First-principles data

With LDA, we obtain for Sc3TeSe (#11) a density of states within about 0.2 eV of the Fermi level of 0.968 states/eV per atom. With BEEF-vdW, we obtain for BaIrRhCu(11-20) surface (#160) (8.7 Å slab) a density of states within about 0.2 eV of the Fermi level of 1.073 states/eV per atom and a largest spin moment on one atom of 0.000 μB. With r2SCAN, we obtain for CrIr(110) surface (#123) (5.6 Å slab) (remark: doubtful: the cells may be in different spin or electronic states, so their differences needn't come from the stated change) a density of states within about 0.2 eV of the Fermi level of 1.090 states/eV per atom. Calculations on Ti2Nb3N5(010) surface (#12) (8.6 Å slab) with r2SCAN yield a density of states within about 0.2 eV of the Fermi level of 0.386 states/eV per atom. With r2SCAN, we obtain for ZrV2B2(100) surface (#139) (10.2 Å slab) a density of states within about 0.2 eV of the Fermi level of 0.642 states/eV per atom. Calculations on Cu3InSe4 (#121) with r²SCAN+D4 yield a density of states within about 0.2 eV of the Fermi level of 0.646 states/eV per atom. Calculations on a (010) slab of Rh3CuZn2 (~13 Å thick ({110} of the parent cubic lattice), outermost Cu replaced by Ag) with r2SCAN yield a density of states within about 0.2 eV of the Fermi level of 1.109 states/eV per atom. Calculations on a (101) slab of V6Ga2C (approximately 9 Å thick, indexed in the ordered unit cell, with W on the outermost V sites) with PBEsol yield a density of states within about 0.2 eV of the Fermi level of 0.830 states/eV per atom.